Calculated properties

According to PBEsol+D3(BJ), the As_N defect (site 1 of 2) in Ba2CN2BrI (Cm) (sublattice concentration 1/8) has a calculated widest gap near the Fermi level of 2.779 eV and a calculated gap between filled and empty levels of 2.779 eV.